{"formula": "rhombohedral strontium zirconium oxide (SrZrO2)", "sg": "#160", "case": "(11-20) surface, 3.6 Å thick film", "xc": "r²SCAN", "workfunction [eV]": 2.59}
{"formula": "rhombohedral As4Ga5P (11-20)", "sg": "#160", "case": "8.1 Å thick film", "xc": "GGA-PBE", "CBM depth below vacuum [eV]": 3.92}
{"formula": "tetragonal perovskite HfO3Sr (100)", "case": "8.6 Å thick film", "xc": "GGA-PBEsol", "ionization potential (IP) [eV]": 6.00}
{"formula": "tetragonal strontium lanthanum gallium oxide (SrLaGaO4)", "sg": "#107", "case": "(100) surface, 9.6 Å thick film", "xc": "HSE06@PBE", "CBM depth below vacuum [eV]": 1.52}
{"formula": "WS2", "case": "sheet", "xc": "HSE06@PBE", "theoretical maximum gap around the Fermi energy [eV]": 2.436, "theoretical energy of the lowest unoccupied state relative to the highest occupied state [eV]": 2.436}
{"formula": "orthorhombic tungsten molybdenum telluride (WMo3Te8)", "sg": "#25", "case": "neutral vacant Te site (Va(Te)) (site 2 of 4), supercell size: 24 atoms, reference: pure elements", "xc": "rev-vdW-DF2", "ΔEf [eV]": 2.89}
{"formula": "trigonal hafnium tin sulfide (HfSn3S8)", "sg": "#164", "case": "two-dimensional crystal, 3-layer-thick film", "xc": "HSE06@PBE", "CBM depth below vacuum [eV]": 5.55}
{"formula": "A15 Mo3Al", "sg": "Pm-3n", "case": "neutral Mo vacancy, 32-atom cell", "xc": "GGA-PBE", "N(E) within ~0.4 eV of EF [states/eV per atom]": 0.577}